Simulation summary

Q: What does GGA-PBEsol give for Al3 Pb1 (space group #221) (remark: doubtful: the cell and its end members may not have kept one structure)?
A: The energy of mixing from Pb and Al in the Fm-3m structure is 285.1 meV/atom.